Simulation summary

According to DFT (PBEsol), Ag₅CuGe₂ (Pm) (constrained to the Ag₅CuSn₂ lattice) has an average nearest-neighbor distance of 2.827 angstrom and a mean distance d_avg of the 12 nearest atoms from the Ge site of 2.913 angstrom. At the DFT (PBEsol) level, ordered Ga₂.₅Al₀.₅N₂As (P3m1) (+2.25% [0001]/[11̄00] shear strain) shows an average nearest-neighbor distance of 2.020 angstrom, a d_min(As–first shell) of 2.330 angstrom and a distance from arsenic to the furthest atom in its first coordination sphere of 2.492 angstrom. At the DFT-LDA level, a two-dimensional crystal of HfPtSe₁₀ (constrained to the HfZrSe₁₀ lattice) shows an average nearest-neighbor distance of 2.565 angstrom, a vertical height h between the lowest and highest atoms of 4.586 angstrom and a mean distance d_avg of the 8 nearest atoms from the Pt site of 2.666 angstrom. At the DFT (PBE) level, ordered Ti₀.₅Hf₀.₅Si₂ (F222) (constrained to the TiTaSi₄ lattice) shows an average nearest-neighbor distance of 2.552 angstrom and a mean distance d_avg of the 10 nearest atoms from the Hf site of 2.701 angstrom. At the PBE+D3(BJ) level, 2H-stannic sulfide (+3% [112̄0]/[11̄00] shear strain) shows an average nearest-neighbor distance of 2.562 angstrom, a d_min(S–first shell) of 2.562 angstrom and a distance from sulfur to the furthest atom in its first coordination sphere of 2.603 angstrom. According to DFT (PBEsol), Al₃Ga₂InN₆ (P3m1) (+3.38% [11̄00]/[0001] shear strain) has an average nearest-neighbor distance of 1.925 angstrom, a d_min(Ga–first shell) of 1.927 angstrom and a distance from gallium to the furthest atom in its first coordination sphere of 1.961 angstrom. According to DFT (PBEsol), WC-type chromium monocarbide (-3% equibiaxial strain in (0001), other strain components zero) has an average nearest-neighbor distance of 1.983 angstrom, a d_min(Cr–first shell) of 1.983 angstrom and a distance from chromium to the furthest atom in its first coordination sphere of 1.983 angstrom. At the DFT (PBEsol) level, Hf₅Nb (Pmm2) (constrained to the Ti₅Nb lattice) shows an average nearest-neighbor distance of 2.672 angstrom and a first-shell ⟨d⟩ at the Hf site of 2.893 angstrom. According to rev-vdW-DF2, ordered W₀.₅Mo₀.₅Te₂ (P6̄m2) (+3.6% [11̄00]/[0001] shear strain) has an average nearest-neighbor distance of 2.730 angstrom, a d_min(Mo–first shell) of 2.727 angstrom and a distance from molybdenum to the furthest atom in its first coordination sphere of 2.735 angstrom. According to r2SCAN meta-GGA, Na₉Sn₄ (Cmcm) (+3% equibiaxial strain in (001), other strain components zero) has an average nearest-neighbor distance of 3.138 angstrom, a d_min(Na–first shell) of 3.134 angstrom and a distance from sodium to the furthest atom in its first coordination sphere of 4.118 angstrom. At the DFT (PBE) level, a two-dimensional crystal of O₂PbSn (ε_biax = +2% in plane) shows an average nearest-neighbor distance of 2.311 angstrom, a vertical height h between the lowest and highest atoms of 2.330 angstrom, a d_min(Sn–first shell) of 2.298 angstrom and a distance from tin to the furthest atom in its first coordination sphere of 2.298 angstrom. At the DFT (PBE) level, CdZnH4 (Cmmm) (on the lattice of MgZnH4) shows an average nearest-neighbor distance of 1.811 angstrom and a mean distance d_avg of the 6 nearest atoms from the Cd site of 1.988 angstrom. According to DFT (PBEsol), alpha-trisilicon tetranitride (+3% equibiaxial strain in (0001), other strain components zero) has an average nearest-neighbor distance of 1.766 angstrom, a d_min(Si–first shell) of 1.759 angstrom and a distance from silicon to the furthest atom in its first coordination sphere of 1.789 angstrom. According to PBE+D3(BJ), ordered GaSe₀.₅S₀.₅ (R3m) (+1.12% [11̄00]/[0001] shear strain) has an average nearest-neighbor distance of 2.409 angstrom, a d_min(S–first shell) of 2.371 angstrom and a distance from sulfur to the furthest atom in its first coordination sphere of 2.371 angstrom. At the DFT (PBEsol) level, a two-dimensional crystal of ordered SbTa₀.₅Nb₀.₅S₄ shows an average nearest-neighbor distance of 2.475 angstrom, a vertical height h between the lowest and highest atoms of 2.904 angstrom, a unit cell dimension a of 7.084 angstrom, a lattice parameter b of 12.99 angstrom and a first-shell ⟨d⟩ at the S site of 2.917 angstrom. At the PBE+D3(BJ) level, VReS3Se (P3m1) (on the lattice of WReS3Se) shows an average nearest-neighbor distance of 2.390 angstrom and a mean distance d_avg of the 6 nearest atoms from the V site of 2.413 angstrom.